Computed values

1. TlBPAs (space group R3m), -2% (11-20) biaxial strain: PET-OMAD-S (machine-learned potential) energy relative to the unstrained cell 7.264 meV/atom, mean in-plane stress, positive in tension -2.934 GPa
2. KSb2 (space group Fd-3m): DFT (PBEsol) bulk modulus 37 GPa
3. PtNi3Ge2Si2 (space group Pm), [001] axis strained uniaxially by -3%: PET-OMat-S (machine-learned potential) volume 13.7 Å³ per atom
4. CdZnTe2 (space group R3m), -4.5% biaxial strain in the (0001) plane, other dimensions held: SevenNet-0+D3(BJ) (machine-learned potential) energy relative to the unstrained cell 42.40 meV/atom, mean in-plane stress, positive in tension -5.250 GPa
5. Al5InSb6 (space group P31m): DFT (PBE) volume 31.3 Å³ per atom
6. LuAl2GaO6 (space group R3): MACE-MPA-0 (machine-learned potential) lowest optical phonon at the zone centre (negative if imaginary) 156.5 cm⁻¹
7. Hf3SiO8 (space group C2/m): HSE06 hybrid DFT theoretical smallest direct gap 4.321 eV
8. RuIrSi4 (space group R-3m): DFT (PBE) density of states within about 0.2 eV of the Fermi level 0.402 states/eV per atom
9. MoSb (space group Pm-3m): r2SCAN meta-GGA density of states at the Fermi level 0.836 states/eV per atom, mean Fermi velocity 5.078 10⁵ m/s, shear modulus (Hill average) 91.20 GPa, Young's modulus (Hill average) 232.7 GPa, elastic constant C11 300.5 GPa, elastic constant C12 109.4 GPa
10. PdS2 (space group Pa-3), on the lattice of PdSe2: DFT-LDA density of states within about 0.4 eV of the Fermi level 0.590 states/eV per atom
11. ordered Zr0.75Hf0.25O2 (space group Amm2): HSE06 hybrid DFT theoretical smallest direct gap 5.897 eV
12. β-pyrochlore CsOs2O6, P = 9 GPa: r2SCAN+D3(BJ)+SOC density of states within about 0.4 eV of the Fermi level 0.531 states/eV per atom
13. ordered K0.5Li0.5NbSe2 (space group P-3m1), [11-20] axis strained uniaxially by +2%: DFT (PBEsol) energy relative to the unstrained cell 2.780 meV/atom, uniaxial stress, positive in tension 2.209 GPa
14. high quartz (SiO2): HSE06@PBE theoretical band gap 7.53 eV [experiment: SiO2 (amorphous, fused silica): band gap = 9.0 eV (298 K)]
15. RbAg4In6 (space group P-6m2), P = 8 GPa: r2SCAN meta-GGA change in volume -10.94 %
16. TiNbO4 (space group I-4m2), +1.2% (001) biaxial strain: DFT (PBE) theoretical band gap 0.00 eV
17. YBi2 (space group Cmce): PET-MAD-S 1.6 (machine-learned potential) volume 30.5 Å³ per atom
18. ordered Hf0.25Zr0.5Ti0.25O2 (space group I-42m): TASK (remark: doubtful) hole mass (harmonic mean over directions) 1.830 m_e
19. CuGaSi (space group F-43m): r2SCAN meta-GGA (remark: doubtful) density of states within about 0.4 eV of the Fermi level 0.247 states/eV per atom
20. ordered Na0.5Li0.5TaS3 (space group R32), P = 10 GPa: DFT (PBEsol) volume 17.9 Å³ per atom
21. CsRbSiBrI5 (space group Imm2), +2.4% biaxial strain in the (001) plane: DFT (PBE) (remark: doubtful) hole mass (harmonic mean over directions) 0.947 m_e
22. GeC3Si6 (space group Cm), -1% (001) biaxial strain: DFT (PBE) theoretical band gap 0.00 eV
23. LaZrNO2 (space group Pmma): DFT (PBEsol) mean electron effective mass 0.49 electron masses
24. wurtzite InP (space group P6_3mc), sheared by +6.75% between the [11-20] and [1-100] axes: DFT (PBE) energy relative to the unstrained cell 11.62 meV/atom, shear stress 2.077 GPa